Compound, Space group, Theory, Volume [Å³ per atom]
orthorhombic ScPdAl, #62, DFT (r2SCAN), 18
rhombohedral YNi4CuSn2, #166, DFT (r2SCAN), 16